B2NP (R3m, No. 160) by GGA-PBEsol (remark: doubtful: the result may have an error that comes from the set-up or the analysis) => B-site bond distance averaged over the first neighbor shell 1.698 Å